Q: What does PBEsol on HSE06 geometries give for Be on Ga's site next to a vacancy of Ga in wurtzite GaN in P63mc (charge -2, spin 1, about C1 symmetry, nucleus: Ga with 4 N at 1.92 to 1.99 Å, 3.74 Å from the atom with the most spin)?
A: The quadrupole coupling eQVzz/h of ⁶⁹Ga is 20.2 MHz and the net spin on the atom (in its Voronoi cell) is -0.002 electrons.

Task: estimate the binary-encounter-Bethe (BEB) theory on G0W0 levels//ωB97X-D3(BJ) result for gaseous AlMe(SMe) (name: (methanethiolato)(methyl)aluminium) (remark: not checked against measurements).
Answer: total electron-impact ionization cross section at 8 eV 0.0699 Å², total electron-impact ionization cross section at 10 eV 0.623 Å², total electron-impact ionization cross section at 12 eV 1.70 Å², total electron-impact ionization cross section at 15 eV 3.64 Å², total electron-impact ionization cross section at 20 eV 7.12 Å² and total electron-impact ionization cross section at 30 eV 11.4 Å²

Q: What does PBEsol on HSE06 geometries give for a F interstitial next to Si-site vanadium in 4H-SiC in P6₃mc (4H polytype, charge -1, spin 1/2, on the hexagonal site of Si, about Cs symmetry, nucleus: C with 3 Si at 1.83 to 1.90 Å and 1 V at 2.03 Å, 2.03 Å from the atom with the most spin, mean of 3 alike) (remark: a mean over unlike nuclei or directions)?
A: The isotropic ¹³C hyperfine coupling a is -13.2 MHz, the axial ¹³C hyperfine coupling b (A∥ = a + 2b) is -0.64 MHz and the net spin on the atom (in its Voronoi cell) is -0.012 electrons.

Q: What does harmonic transition-state theory on optB88-vdW//rev-vdW-DF2 give for Mo–Cl bond scission in surface-bound Mo((CH₃)₃CN)2Cl₂, yielding Mo((CH₃)₃CN)2Cl* and Cl*, on a (110) molybdenum surface with 14.3 coadsorbed Zn atoms per nm² (slab cell with a surface area of 1.75 nm²) (remark: the same calculation in rev-vdW-DF2 missed its lab check on clean surfaces' barriers; may be too fast, as any rise to the separated fragments isn't counted)?
A: The log10 of the reaction probability per collision from the gas (300 °C) is 0.0.

Task: estimate the r2SCAN on r2SCAN+rVV10 geometries result for a free-standing (010) film of 10 cation layers cut from β (C2/m) Ga2O3 (indexed on a 12.2 × 3.0 × 5.8 Å cell, in-plane lattice relaxed, with areas as cut, bare) (remark: not checked against measurements).
Answer: surface energy (mean of both faces) 1.50 J/m2, energy relative to the bulk β (C2/m) phase 322.6 meV per cation and magnitude of the difference between its faces' vacuum levels 0.00 eV

Task: estimate the r2SCAN+rVV10 result for the reaction Si-O + HBr → Si-Br + H-O of one molecule with one Si-O bond in normal-density amorphous SiO₂ generated by bond switching (at one Si–O–Si linkage of 133°, 1.63 Å breaking bond selected for a low-energy final state, target Si bonded to 4 O, leaving O to 2 Si) (remark: the glass is a bond-switching model; rough, as the saddle's unstable mode wasn't resolved).
Answer: zero-point correction to the transition-state energy (relative to the free gas and the empty glass) 0.08 eV

Q: What does HSE06 on r2SCAN geometries give for the nearest metal to an H on metal at interstitial H (charge -1) in amorphous InGaZnO_x (In/Ga/Zn molar ratio 1/1/2) (remark: such values missed their lab check; a learned potential made the glass; some sites include a lasting rearrangement of the glass; most sites probably have a lower form)?
A: The size of the quadrupole coupling C_Q of ⁶⁷Zn (mean over 22 sites where that is Zn) is 21.5 MHz, the size of the quadrupole coupling C_Q of ⁶⁷Zn (lowest of 22 sites where that is Zn) is 5.9 MHz, the size of the quadrupole coupling C_Q of ⁶⁷Zn (highest of 22 sites where that is Zn) is 44.4 MHz, the scatter (1σ) of the size of the quadrupole coupling C_Q of ⁶⁷Zn (over 22 sites where that is Zn) is 9.5 MHz, the size of the quadrupole coupling C_Q of ⁶⁷Zn (mean over the 16 sites where it's bonded to 3 O and 1 H) is 22.8 MHz and the size of the quadrupole coupling C_Q of ⁶⁷Zn (mean over the 5 sites where it's bonded to 4 O and 1 H) is 19.4 MHz.

Q: What does r2SCAN+rVV10 give for the clean NiAl(110) surface with an adsorbed W_4 cluster (most stable cluster geometry obtained, surface reaction not included) (remark: this method missed its lab check)?
A: The binding energy per atom against isolated adatoms (positive if bound) is 1.77 eV, the energy to detach one atom as an isolated adatom is 2.71 eV, the energy per atom relative to the bulk metal is 2.37 eV, the binding energy per atom against free atoms (positive if bound) is 5.98 eV and the energy to split into adsorbed clusters of 2 and 2 atoms is 3.88 eV.

Q: What does r2SCAN+rVV10 give for a 5-atom Co cluster on bare RuAl(110) (unreacted with the surface) (remark: this method missed its lab check; the program warned about an electronic state; the slab's magnetism may be an artefact)?
A: The energy of the heaped or upright form less the flat-lying form is 1.03 eV.

Task: estimate the r2SCAN + transition-state theory with r2SCAN vibrations result for a vacant Si site (Va_Si) in MoSi₂ in I4/mmm (remark: this method missed its lab check on diffusion in compounds).
Answer: log10 of the defect's own diffusion coefficient in cm²/s at 300 °C (in the basal plane) -7.1

Q: What does LAK on r2SCAN geometries give for an In atom (bonded to 5 O and 1 H; to 5 O without the defect; 1.89 Å from the defect) at interstitial H (charge -1; as H on metal; nearest metals Zn at 1.8 Å, In at 1.9 Å, In at 2.3 Å, Zn at 2.8 Å and Zn at 3.2 Å) in indium zinc oxide (amorphous, 1 In per 2 Zn) (remark: such values missed their lab check, which had only other elements; a learned potential made the glass; usually not the lowest form at this charge; includes a lasting rearrangement of the glass)?
A: The quadrupole coupling C_Q of ¹¹⁵In is 242 MHz.

Q: What does RPBE//rev-vdW-DF2 give for the reaction CH3CO* → CH3C* + O* on Al/Cu-terminated η2-CuAl(001) (axes b < c < a)?
A: The activation barrier from the adsorbed reactant is 0.98 eV.